Calculated properties

Task: estimate the HISS result for β-SiZr (+3% (010) biaxial strain).
Answer: density of states N(E) averaged over approximately E_F ± 0.2 eV 0.245 states/eV per atom, energy difference ΔE with respect to the unstrained lattice 34.02 meV per atom and average in-plane stress (σ_xx + σ_yy)/2 (tensile > 0) 9.720 GPa

Q: What does HSEsol give for BaIn3Mg (space group I4mm)?
A: The density of states N(E) averaged over approximately E_F ± 0.2 eV is 0.234 states/eV per atom.

Q: What does LDA (VWN) give for Au3Zn2 (space group Immm) (in the unit cell of Au3Cu2)?
A: The density of states N(E) averaged over approximately E_F ± 0.2 eV is 0.252 states/eV per atom.

Task: estimate the vdW-DF-cx result for B2TiW (space group Amm2).
Answer: density of states N(E) averaged over approximately E_F ± 0.2 eV 0.214 states/eV per atom and mean Fermi speed 4.619 10⁵ m/s

Task: estimate the DFT-HSE06 result for YZrSnC (space group P-3m1) (on the lattice of ScZrSnC).
Answer: density of states N(E) averaged over approximately E_F ± 0.2 eV 0.290 states/eV per atom

Task: estimate the DFT-PBEsol result for AgAu4Sr (space group F-43m) (remark: doubtful).
Answer: density of states N(E) averaged over approximately E_F ± 0.2 eV 0.387 states/eV per atom

Task: estimate the DFT-HSE06 result for Al2Au2Sr (space group I4/mmm).
Answer: density of states N(E) averaged over approximately E_F ± 0.2 eV 0.426 states/eV per atom

Task: estimate the DFT-PBEsol result for CCuRh2Y (space group P4/mmm).
Answer: density of states N(E) averaged over approximately E_F ± 0.2 eV 0.661 states/eV per atom, Hill shear modulus 41.49 GPa, Young's modulus E in the Hill approximation 116.0 GPa, C11 303.2 GPa, C12 162.7 GPa and C13 145.1 GPa

Task: estimate the HISS+SOC result for AsN3Nb3Ta (space group Pmm2).
Answer: density of states N(E) averaged over approximately E_F ± 0.2 eV 0.245 states/eV per atom

Task: estimate the DFT-HSE06 result for SrLa2AlC (space group P4/mmm).
Answer: density of states N(E) averaged over approximately E_F ± 0.2 eV 0.934 states/eV per atom, Hill shear modulus 27.20 GPa, Young's modulus E in the Hill approximation 68.82 GPa, C11 81.16 GPa, C12 58.37 GPa and C13 18.33 GPa

Q: What does DFT-r2SCAN give for Pt3Ag (space group Cmmm)?
A: The density of states N(E) averaged over approximately E_F ± 0.2 eV is 0.809 states/eV per atom and the mean Fermi speed is 5.177 10⁵ m/s.

Task: estimate the HISS result for Al4GeLa2SiZn2 (space group Amm2).
Answer: density of states N(E) averaged over approximately E_F ± 0.2 eV 0.423 states/eV per atom

Q: What does DFT (LDA) give for GeIr3 (space group I4/mcm)?
A: The density of states N(E) averaged over approximately E_F ± 0.2 eV is 0.565 states/eV per atom.

Q: What does MS-PBEl give for Ti2Hf3CN4 (space group P-6m2)?
A: The density of states N(E) averaged over approximately E_F ± 0.2 eV is 0.729 states/eV per atom.

Q: What does AM05+SOC give for F6VZn (space group R-3m)?
A: The density of states N(E) averaged over approximately E_F ± 0.2 eV is 0.691 states/eV per atom, the largest local magnetic moment (spin contribution) is 0.904 Bohr magnetons and the largest absolute orbital contribution to an atom's magnetic moment is 0.049 Bohr magnetons.

Q: What does DFT-HSE06 give for Al2Co3Ge2 (space group Immm) (-1% (100) biaxial strain)?
A: The density of states N(E) averaged over approximately E_F ± 0.2 eV is 0.282 states/eV per atom, the energy difference ΔE with respect to the unstrained lattice is 2.463 meV per atom and the average in-plane stress (σ_xx + σ_yy)/2 (tensile > 0) is -3.128 GPa.

Task: estimate the DFT-HSE06 result for CsVTe3 (space group C2221) (on the lattice of CsVSe3).
Answer: density of states N(E) averaged over approximately E_F ± 0.2 eV 0.166 states/eV per atom

Task: estimate the DFT-r2SCAN result for HfZrMn4 (space group F-43m).
Answer: density of states N(E) averaged over approximately E_F ± 0.2 eV 0.918 states/eV per atom, spin polarisation in the vicinity of the Fermi level 57.39 % and largest local magnetic moment (spin contribution) 1.696 Bohr magnetons

Q: What does optB88-vdW give for AsTaY (space group I4/mmm) (+2.25% (001) biaxial strain)?
A: The density of states N(E) averaged over approximately E_F ± 0.2 eV is 0.662 states/eV per atom, the energy difference ΔE with respect to the unstrained lattice is 15.37 meV per atom and the average in-plane stress (σ_xx + σ_yy)/2 (tensile > 0) is 5.102 GPa.

Q: What does SCAN give for MgScZr2 (space group I-4m2)?
A: The density of states N(E) averaged over approximately E_F ± 0.2 eV is 1.202 states/eV per atom and the mean Fermi speed is 2.482 10⁵ m/s.

Q: What does mBEEF give for BeCu2SnTe4 (space group I-42m)?
A: The density of states N(E) averaged over approximately E_F ± 0.2 eV is 0.090 states/eV per atom.

Task: estimate the DFT-HSE06 result for Nb3Ta2V (space group R-3m).
Answer: density of states N(E) averaged over approximately E_F ± 0.2 eV 0.678 states/eV per atom

Q: What does vdW-DF-C09 give for Sc3Se2S2 (space group C2/m) (+3% biaxial strain in the (001) plane, other dimensions held)?
A: The density of states N(E) averaged over approximately E_F ± 0.2 eV is 0.331 states/eV per atom.

Q: What does DFT-PBEsol give for NiPt2Si6 (space group P-3m1)?
A: The density of states N(E) averaged over approximately E_F ± 0.2 eV is 0.296 states/eV per atom.